Simulation summary

La6GeTe5 [C2/m], (010) surface, 13.5 Å film by DFT-r2SCAN -> work function 2.78 eV
(10-10) hexagonal ZrCoGa surface [P-62m], 19.8 Å thin film by vdW-DF-cx -> work function 3.75 eV